Simulation summary

r²SCAN+DMFT at 600 K with no U on the anions, paramagnetic, from the conductivity under 0.5 eV run on BaVO3 (space group No. 194), double counting: following, bands: r2scan, kelvin: 600, wavelength: 5000 finished: plasma energy ħω_p from σ1(ω) below 0.5 eV in dynamical mean-field theory = 2.43 eV
r²SCAN+DMFT at 600 K with a fixed double counting, paramagnetic, from the conductivity under 0.5 eV run on FeNiSi2 (space group P21), double counting: fixed, bands: r2scan, kelvin: 600, wavelength: 5000 finished: plasma energy ħω_p from σ1(ω) below 0.5 eV in dynamical mean-field theory = 1.78 eV
r²SCAN+DMFT at 600 K with no U on the anions, paramagnetic, from the conductivity under 0.5 eV run on LaTiN2 (space group No. 62), double counting: following, bands: r2scan, kelvin: 600, wavelength: 5000 finished: plasma energy ħω_p from σ1(ω) below 0.5 eV in dynamical mean-field theory = 3.23 eV
r²SCAN+DMFT at 600 K with no U on the anions and a fixed double counting, paramagnetic, from the conductivity under 0.5 eV run on Fe2Al2SiTe2 (space group No. 11) finished: plasma energy ħω_p from σ1(ω) below 0.5 eV in dynamical mean-field theory = 2.43 eV
r²SCAN+DMFT at 600 K with a fixed double counting, paramagnetic, from the conductivity under 0.5 eV run on gupeiite (triiron silicide), double counting: fixed, bands: r2scan, kelvin: 600, wavelength: 5000 finished: plasma energy ħω_p from σ1(ω) below 0.5 eV in dynamical mean-field theory = 3.55 eV
r²SCAN+DMFT at 600 K with no U on the anions and a fixed double counting, paramagnetic, from the conductivity under 0.5 eV run on Na3Fe2RhAs3 (space group No. 59), double counting: fixed, bands: r2scan, kelvin: 600, wavelength: 5000 finished: plasma energy ħω_p from σ1(ω) below 0.5 eV in dynamical mean-field theory = 2.44 eV
r²SCAN+DMFT at 600 K with no U on the anions, paramagnetic, from the conductivity under 0.5 eV run on TiNb3N4 (space group Pm-3m) finished: plasma energy ħω_p from σ1(ω) below 0.5 eV in dynamical mean-field theory = 9.09 eV
r²SCAN+DMFT at 600 K with no U on the anions, paramagnetic, from the conductivity under 0.5 eV run on Tl2RuO4 (space group No. 62), double counting: following, bands: r2scan, kelvin: 600, wavelength: 633 (remark: as a metal, which may be false) finished: plasma energy ħω_p from σ1(ω) below 0.5 eV in dynamical mean-field theory = 1.54 eV
r²SCAN+DMFT at 600 K with no U on the anions and a fixed double counting, paramagnetic, from the conductivity under 0.5 eV run on copper manganese arsenide (space group No. 62), double counting: fixed, bands: r2scan, kelvin: 600, wavelength: 5000 (remark: as a metal, which may be false) finished: plasma energy ħω_p from σ1(ω) below 0.5 eV in dynamical mean-field theory = 2.80 eV
r²SCAN+DMFT at 600 K with a fixed double counting, paramagnetic, from the conductivity under 0.5 eV run on Mn5Fe3Si16 (space group No. 8) finished: plasma energy ħω_p from σ1(ω) below 0.5 eV in dynamical mean-field theory = 2.13 eV
r²SCAN+DMFT at 600 K with no U on the anions, paramagnetic, from the conductivity under 0.5 eV run on Ti4Si2N7 (space group No. 164), double counting: following, kelvin: 600, wavelength: 555 finished: plasma energy ħω_p from σ1(ω) below 0.5 eV in dynamical mean-field theory = 3.83 eV
r²SCAN+DMFT at 600 K with no U on the anions, paramagnetic, from the conductivity under 0.5 eV run on Ni2In3SnO8 (space group No. 12), double counting: following, bands: r2scan, kelvin: 600, wavelength: 5000 finished: plasma energy ħω_p from σ1(ω) below 0.5 eV in dynamical mean-field theory = 2.67 eV
r²SCAN+DMFT at 600 K with U = 10 eV and no U on the anions, paramagnetic, from the conductivity under 0.5 eV run on Ti2O3 (space group C2/c), u: 10.0, double counting: following, bands: r2scan, kelvin: 600, wavelength: 633 (remark: as a metal, which may be false) finished: plasma energy ħω_p from σ1(ω) below 0.5 eV in dynamical mean-field theory = 2.69 eV
r²SCAN+DMFT at 600 K with no U on the anions and a fixed double counting, paramagnetic, from the conductivity under 0.5 eV run on NiFe2AlTe2 (space group No. 194), double counting: fixed, bands: r2scan, kelvin: 600, wavelength: 5000 finished: plasma energy ħω_p from σ1(ω) below 0.5 eV in dynamical mean-field theory = 3.00 eV
r²SCAN+DMFT at 600 K with no U on the anions, paramagnetic, from the conductivity under 0.5 eV run on Li2Ti5N7 (space group No. 12), double counting: following, bands: r2scan, kelvin: 600, wavelength: 5000 finished: plasma energy ħω_p from σ1(ω) below 0.5 eV in dynamical mean-field theory = 3.05 eV
r²SCAN+DMFT at 600 K with no U on the anions and a fixed double counting, paramagnetic, from the conductivity under 0.5 eV run on Fe3GaGeTe3 (space group No. 164), double counting: fixed, bands: r2scan, kelvin: 600, wavelength: 5000 finished: plasma energy ħω_p from σ1(ω) below 0.5 eV in dynamical mean-field theory = 2.34 eV
r²SCAN+DMFT at 600 K with no U on the anions and a fixed double counting, paramagnetic, from the conductivity under 0.5 eV run on Mn3FeAs4 (space group No. 164), double counting: fixed, bands: r2scan, kelvin: 600, wavelength: 5000 finished: plasma energy ħω_p from σ1(ω) below 0.5 eV in dynamical mean-field theory = 3.69 eV
PBEsol+DMFT at 600 K with no U on the anions, paramagnetic, from the conductivity under 0.5 eV run on Mn2CrO6 (space group No. 136), double counting: following, bands: pbesol, kelvin: 600, wavelength: 633 (remark: as a metal, which may be false) finished: plasma energy ħω_p from σ1(ω) below 0.5 eV in dynamical mean-field theory = 1.40 eV
r²SCAN+DMFT at 600 K with no U on the anions and a fixed double counting, paramagnetic, from the conductivity under 0.5 eV run on Dy2Fe12As7 (space group No. 174), double counting: fixed, bands: r2scan, kelvin: 600, wavelength: 5000 finished: plasma energy ħω_p from σ1(ω) below 0.5 eV in dynamical mean-field theory = 3.41 eV
r²SCAN+DMFT at 600 K with no U on the anions, paramagnetic, from the conductivity under 0.5 eV run on Cu3NiO6 (space group No. 65) finished: plasma energy ħω_p from σ1(ω) below 0.5 eV in dynamical mean-field theory = 3.84 eV
r²SCAN+DMFT at 600 K with a fixed double counting, paramagnetic, from the conductivity under 0.5 eV run on Er4Co3B16 (space group No. 25), double counting: fixed, bands: r2scan, kelvin: 600, wavelength: 5000 finished: plasma energy ħω_p from σ1(ω) below 0.5 eV in dynamical mean-field theory = 3.23 eV
r²SCAN+DMFT at 600 K with no U on the anions and a fixed double counting, paramagnetic, from the conductivity under 0.5 eV run on Fe3S (space group No. 129), double counting: fixed, bands: r2scan, kelvin: 600, wavelength: 5000 finished: plasma energy ħω_p from σ1(ω) below 0.5 eV in dynamical mean-field theory = 3.88 eV
r²SCAN+DMFT at 600 K with a fixed double counting, paramagnetic, from the conductivity under 0.5 eV run on τ-manganese aluminum, double counting: fixed, bands: r2scan, kelvin: 600, wavelength: 5000 finished: plasma energy ħω_p from σ1(ω) below 0.5 eV in dynamical mean-field theory = 3.83 eV
r²SCAN+DMFT at 600 K with a fixed double counting, paramagnetic, from the conductivity under 0.5 eV run on ErMnCo (space group No. 74), double counting: fixed, bands: r2scan, kelvin: 600, wavelength: 5000 finished: plasma energy ħω_p from σ1(ω) below 0.5 eV in dynamical mean-field theory = 4.07 eV
r²SCAN+DMFT at 600 K with no U on the anions, paramagnetic, from the conductivity under 0.5 eV run on Sr3LaTi4N8 (space group P4mm), double counting: following, bands: r2scan, kelvin: 600, wavelength: 5000 finished: plasma energy ħω_p from σ1(ω) below 0.5 eV in dynamical mean-field theory = 2.67 eV
r²SCAN+DMFT at 600 K with no U on the anions, paramagnetic, from the conductivity under 0.5 eV run on Sr3Ti3O8 (space group No. 51) finished: plasma energy ħω_p from σ1(ω) below 0.5 eV in dynamical mean-field theory = 2.59 eV
r²SCAN+DMFT at 600 K with a fixed double counting, paramagnetic, from the conductivity under 0.5 eV run on BaLa2Mn3Sn3 (space group No. 129), double counting: fixed, bands: r2scan, kelvin: 600, wavelength: 5000 finished: plasma energy ħω_p from σ1(ω) below 0.5 eV in dynamical mean-field theory = 2.32 eV
r²SCAN+DMFT at 600 K with no U on the anions and a fixed double counting, paramagnetic, from the conductivity under 0.5 eV run on Mn2NSe (space group Cmcm), double counting: fixed, bands: r2scan, kelvin: 600, wavelength: 5000 finished: plasma energy ħω_p from σ1(ω) below 0.5 eV in dynamical mean-field theory = 2.34 eV